Calculations on the oxygen-oxygen pair (O_i–O_i) in monoclinic hafnia (in its lowest form at each charge) with r²SCAN (remark: not checked against measurements) yield a lowest principal value of the elastic dipole (positive if it expands the crystal) (charge +2, Fermi level at the valence band top) of 4.8 eV, a middle principal value of the elastic dipole (positive if it expands the crystal) (charge +2, Fermi level at the valence band top) of 13.3 eV and a highest principal value of the elastic dipole (positive if it expands the crystal) (charge +2, Fermi level at the valence band top) of 16.6 eV.
With r²SCAN, we obtain for the phosphorus-oxygen pair (P_Ge–O_i) in zinc-blende Si0.5Ge0.5 in F-43m, No. 216 (an ordered alloy, in its lowest form at each charge) (remark: not checked against measurements) a lowest principal value of the elastic dipole (positive if it expands the crystal) (charge -1, Fermi level at the valence band top) of -2.9 eV, a middle principal value of the elastic dipole (positive if it expands the crystal) (charge -1, Fermi level at the valence band top) of 0.3 eV and a highest principal value of the elastic dipole (positive if it expands the crystal) (charge -1, Fermi level at the valence band top) of 2.4 eV.
With PBEsol, we obtain for a fluorine interstitial (F_i) in body-centered cubic molybdenum (in the lowest form on its migration path) (remark: this method missed its lab check) a lowest principal value of the elastic dipole (positive if it expands the crystal) of 19.4 eV, a middle principal value of the elastic dipole (positive if it expands the crystal) of 19.4 eV and a highest principal value of the elastic dipole (positive if it expands the crystal) of 20.5 eV.
With r²SCAN, we obtain for a copper-on-tin substitution (CuSn) in rutile stannic oxide in P4_2/mnm, No. 136 (in its lowest form at each charge) (remark: the supercell may bias an open shell's anisotropy; not checked against measurements) a lowest principal value of the elastic dipole (positive if it expands the crystal) (charge -1, Fermi level at the valence band top) of -7.6 eV, a middle principal value of the elastic dipole (positive if it expands the crystal) (charge -1, Fermi level at the valence band top) of -5.3 eV and a highest principal value of the elastic dipole (positive if it expands the crystal) (charge -1, Fermi level at the valence band top) of -4.5 eV.